DFT results

Formula; Case; Method; Remark; Arrhenius activation energy referenced to the adsorbed state at 250 °C [eV]; Base-10 logarithm of the unimolecular rate constant from the adsorbed state in s⁻¹ at 250 °C; log10 of the backward rate constant (s⁻¹) at 250 °C; log10(r_fwd / s⁻¹) per site at 250 °C, reverse reaction neglected
amorphous SiO2 surface bearing 4.1 OH groups per nm²; "reaction [C4H9O3P]H* + Ru(EtCp)(dmpd) → [C4H9O3P]Ru(EtCp)* + Hdmpd (Ru(EtCp)(dmpd) = (2,4-dimethylpentadienyl)(ethylcyclopentadienyl)ruthenium) at a full inhibitor layer of butylphosphonic acid (bound by BuPO3H2 + OH* → PC4H10O3* + H2O; 3.4 per nm²), surface cell area 1.45 nm², p = 10 Pa"; transition-state theory on rev-vdW-DF2//r2SCAN+rVV10; "not checked against measurements; a higher saddle may lie on the way; an unconfirmed saddle; one patch of a glass that a learned potential made; the slab has a lower form; with estimated vibrations"; 1.68; -1.9; 1.2; -10.9